Simulation summary

1. orthorhombic VTiO₄ [Cmmm]: PBE near-Fermi-level density of states (DOS, window half-width ≈ 0.2 eV) 0.488 states/eV per atom, spin polarisation near the Fermi level 99.63 %, max. atomic spin moment ms 0.953 μ_B
2. hexagonal mercury telluride [P6₃/mmc]: PBEsol mean magnitude of the group velocity on the Fermi surface 3.594 10⁵ m/s, ΔE (vs. P3221 phase) 105.6 meV atom⁻¹
3. trigonal ScInO₃ [P3m1]: PBE+D3(BJ) crystal density 5.299 g/cm3, mean nearest-neighbour (NN) spacing 2.065 angstrom, lattice constant a 3.403 angstrom, cell parameter along the c axis 6.493 angstrom, mean distance between the indium site and the 4 closest atoms 2.055 angstrom
4. BeCd4Zn3Te8 [Pm]: PET-MAD-S 1.6 (machine-learned potential) G_Hill 17.48 GPa, VRH Young's modulus 46.13 GPa
5. rhombohedral ordered Cu₃P₁.₅As₀.₅ [R3̄m]: PBEsol near-Fermi-level density of states (DOS, window half-width ≈ 0.2 eV) 0.603 states/eV per atom
6. monoclinic SnHfS₄ [Pc]: PBEsol (remark: doubtful: the gap is so narrow that the bands may be inverted) electron effective mass 0.53 mₑ
7. tetragonal TiCaBaO₄ [I4mm]: PBEsol (remark: without LO-TO splitting) top zone-centre optical mode 609 cm^-1
8. trigonal Ga₃P₂As [P3m1]: GFN1-xTB (tight binding) (remark: without LO-TO splitting) top zone-centre optical mode 327 cm^-1